Compound, System, Functional, Remark, ⁶⁷Zn quadrupole coupling constant (C_Q) [MHz]
amorphous InGaZnO4 of low density (5.24 g/cm³), "Zn atom (bonded to 4 O; 2.52 Å from the defect) at interstitial H (charge +1; as a hydroxyl; nearest metals Zn at 2.5 Å, Zn at 2.5 Å, In at 2.8 Å, In at 2.8 Å and Ga at 2.9 Å)", HSE06 on r²SCAN geometries, such values missed their lab check; a learned potential made the glass; includes a lasting rearrangement of the glass, 29.4